DFT results

formula, symmetry, system, theory, remark, result
Li9Sn4, P63/mmc, -, MACE-MPA-0 (machine-learned potential), -, GH 18.31 GPa; E_VRH 44.84 GPa; elastic constant C11 54.45 GPa; elastic constant C12 20.72 GPa; elastic constant C13 3.59 GPa; elastic constant C33 79.70 GPa
Co7Mo3Nb2Ti, R3m, -, MACE-MPA-0 (machine-learned potential), -, bulk modulus B0 188 GPa
GaInLa2O6, P4/mmm, -, DFT-PBE, -, theoretical energy band gap 1.78 eV
germanium, P43212, uniaxially strained by +2.4% along [110], DFT-PBE, -, lowest zone-center optical phonon frequency (negative if imaginary) 49.97 cm^-1
Co2MoSi2Ti, P21/m, -, DFT-PBE, -, density of states within about 0.4 eV of the Fermi energy 0.704 states/eV per atom
MoNb2Te8W, Pmm2, -, DFT-r2SCAN, doubtful, density of states within about 0.4 eV of the Fermi energy 0.474 states/eV per atom
V2Te3, R-3, -, MACE-MPA-0 (machine-learned potential), -, cell volume per atom 25.0 Å³ per atom
GeN4OSeSi3, P1, "under biaxial strain of +1.5% in the (100) plane, other dimensions fixed", revTPSS, doubtful, hole conductivity effective mass (directional harmonic mean) 3.407 m0